## SiGe [Cm]
LDA results
remark: doubtful: it includes the strain energy of another functional's geometry
formation energy: 0.02 eV/atom

## ZnSnO2 [P4mm]
r2SCAN+D3(BJ) results
volume: 16.8 Å³/atom

## Sr₂ScTaO₆ [C2/c], biaxially strained by +1% in the (001) plane
PBEsol results
longest distance from Sc to its first shell of neighbours: 2.109 Å
strain normal to the (001) plane: -0.835 %

## W₂Co [Fmmm], with the lattice vectors of Fe₂Co
PBEsol results
remark: doubtful
density of states within about 0.2 eV of the Fermi level: 0.700 states/eV per atom

## CaInCo₂Al₈ [Cmmm]
PBE results
density of states within about 0.4 eV of the Fermi level: 0.269 states/eV per atom

## InGaAl4N6 [Cm]
PET-OMAD-S+D3(BJ) (machine-learned potential) results
lowest optical phonon at the zone centre (negative if imaginary): 101.8 cm⁻¹

## half-Heusler ZrCoBi, biaxially strained by +1.5% in the (110) plane
GLLB-SC results
hole mass (harmonic mean over directions): 0.390 m_e

## indium(III) antimonide-I, biaxially strained by +1.5% in the (001) plane
LDA results
lowest optical phonon at the zone centre (negative if imaginary): 174.9 cm⁻¹

## Mg3ZnO4 [Pm-3m], +2% biaxial strain in the (001) plane, other dimensions held
GW (G0W0@PBE) results
calculated band gap: 3.88 eV

## Na2NiCl4 [I41/amd], spins ferromagnetic
PBEsol results
formation energy: -1.20 eV/atom

## YLuCl6, sheet, +3% biaxial strain in its plane
PET-OMat-S (machine-learned potential) results
remark: without LO-TO splitting
highest zone-center phonon frequency: 267 cm-1

## TiGeO₄ [Cmmm], with the lattice vectors of SnGeO₄
MACE-MPA-0 (machine-learned potential) results
bulk modulus: 136 GPa

## MoWTe₄ [C2/m]
rev-vdW-DF2 results
calculated smallest direct gap: 0.947 eV

## TiMo₃Co₈ [P4̄m2]
r²SCAN results
density of states within about 0.4 eV of the Fermi level: 1.067 states/eV per atom
spin polarisation near the Fermi level: -20.90 %
largest spin moment on one atom: 1.875 μB

## In₃AlN₄ [Pm], biaxially strained by -1.5% in the (001) plane
r²SCAN results
longest distance from N to its first shell of neighbours: 2.224 Å
strain normal to the (001) plane: 1.271 %

## chromium monoantimonide [P6₃/mmc], at p = 10 GPa
r²SCAN results
net magnetic moment: 1.40 μB/atom